Simulation summary

Crystal; Symmetry; System; Functional; Remark; Result
monoclinic HfO₂; No. 14; calcium–hydrogen defect pair (Ca_{Hf}–Hᵢ), μ_tot(q = -2) = 1 μB, μ_tot(q = -3) = 0 μB, q = -2 in a metastable atomic configuration; HISS; "one charge is never the lowest (negative U); the pair isn't bound at some charges; such barriers missed their lab check, and real ones can be far lower"; "classical electron-capture energy barrier from the crossing of the configuration-coordinate curves, initial charge -2 0.07 eV; electron capture barrier from Marcus theory (initial charge state -2) 0.08 eV"
regular Si-Si bond near the SiO₂/Si(001) interface (model 3); -; 1.6 Å into the Si from interface 1, total charge 0, reaction: Si-Si + H2S → Si-SH + H-Si; RPBE; "one path at one site in one model; an end point may not be fully relaxed; not checked against measurements"; initial-state energy relative to the isolated neutral site and gas-phase H₂S 1.64 eV